First-principles data

intermetallic Nb2Al (space group I4/mmm, #139) / PET-OMAD-S (machine-learned potential) / elastic stiffness coefficient c44: 51.08 GPa / isotropic Poisson ratio (VRH): 0.350 / polycrystalline longitudinal elastic wave velocity v_l: 5.347 km/s / transverse elastic wave velocity in the polycrystal: 2.569 km/s / Debye temperature from elastic constants: 333.4 K
Al6Se5S (space group P3m1) / r2SCAN+D3(BJ) / hole conductivity effective mass (directional harmonic mean): 0.530 m0
Ta3Mo5 (space group P4/mmm) / LDA+SOC / N(E) within ~0.2 eV of E_F: 0.473 states/eV per atom
BaPbScNbO6 (space group R3, #146) / LDA / calculated energy band gap: 2.72 eV
tantalum tin platinum sulfide TaSn2PtS8 (space group P2/m, #10), (001)-plane biaxial strain: +0.5% / r2SCAN+rVV10 (remark: doubtful: the average over energy may be far from the value at the Fermi level itself, and can even change the other way) / N(E) within ~0.4 eV of E_F: 0.229 states/eV per atom
intermetallic LuIn3 (space group Pm-3m, #221), in the unit cell of NpIn3 / SevenNet-l3i5 (machine-learned potential) / Hill shear modulus: 9.80 GPa / Young's modulus (Voigt–Reuss–Hill average): 27.48 GPa / elastic stiffness coefficient c11: 57.05 GPa / elastic stiffness coefficient c12: 41.39 GPa / elastic stiffness coefficient c44: 11.39 GPa / isotropic Poisson ratio (VRH): 0.402
La2Fe2O3S2 (space group I4/mmm) / PBEsol (remark: doubtful: two programs disagree under PBEsol) / spin polarisation near the Fermi level: -35.67 %
KB2SbO6 (space group R-3) / r2SCAN (remark: doubtful) / hole conductivity effective mass (directional harmonic mean): 3.167 m0
francium bismuth antimonide Fr9Bi2Sb (space group Immm, #71), (010)-plane biaxial strain: -2.25% / HSE06 / unit-cell edge length a: 6.612 Å / cell length b: 9.944 Å / lattice parameter c: 19.85 Å / ρ: 6.481 g/cm³ / average distance from each atom to its closest neighbor: 4.102 Å / shortest Fr nearest-neighbour distance: 4.074 Å
intermetallic Rb3CsAg2Bi2 (space group Pm, #6) / r2SCAN (remark: without LO-TO splitting) / highest Γ-point phonon frequency: 164 cm-1
lead mercury selenide Pb5HgSe6 (space group C2/m, #12) / HSE06 / calculated energy band gap: 0.68 eV
Pb2Cd4SSe5 (space group P3m1) / WC (remark: doubtful: it includes the strain energy of another functional's geometry) / formation energy from the elements: -0.46 eV/atom